Calculated properties

C7H13IO5 [C2] / r²SCAN+rVV10 / electron mass (along b) 7.7 m_e / electron mass (along a) 25 m_e
Cd1 Cu2 Se3 Si1 Te1 [Cm] / r2SCAN meta-GGA / electron mass (normal to the ab plane) 0.12 m_e / electron mass (along b) 0.12 m_e / electron mass (along a) 0.13 m_e